{"compound": "MgCo6GaC2", "space_group": "Fm-3m", "system": "neutral C vacancy, 40-atom cell", "method": "r2SCAN", "density of states within about 0.4 eV of the Fermi energy [states/eV per atom]": 0.609, "electron spin polarization in an energy window around EF [%]": -21.79, "total magnetization of the cell [μB]": 25.09, "maximum site-projected spin moment [μB]": 1.607}
{"compound": "Co₃Si", "space_group": "#194", "system": "substitutional tungsten impurity at the cobalt site, sublattice concentration 1/18", "method": "HISS", "density of states within about 0.4 eV of the Fermi energy [states/eV per atom]": 0.327}
{"compound": "Sn₃SbBi₃", "space_group": "#2", "method": "PBEsol", "density of states within about 0.4 eV of the Fermi energy [states/eV per atom]": 0.546}
{"compound": "RuFe₂CrNb₂", "space_group": "#12", "method": "PBEsol", "density of states within about 0.4 eV of the Fermi energy [states/eV per atom]": 1.232, "electron spin polarization in an energy window around EF [%]": -8.22, "maximum site-projected spin moment [μB]": 0.703, "excess enthalpy over a mechanical mixture of R-3m Nb₂CrFe₃ and R-3m Nb₂CrRu₃ [meV atom⁻¹]": -0.293}